Calculated properties

gas-phase dissociation Pt(NH2)(acac)⁺ → Pt(NH2)⁺ + acac, acac: acetylacetonato by ωB97M-V//ωB97X-D3(BJ) (remark: not checked against measurements) => dissociation energy D_0 4.22 eV
gas-phase dissociation Sn(OH)(dmap)⁺ → Sn(OH) + dmap⁺ (rearranged), dmap: 1-dimethylamino-2-propoxo by ωB97M-V//ωB97X-D3(BJ) (remark: not checked against measurements) => dissociation energy D_0 0.64 eV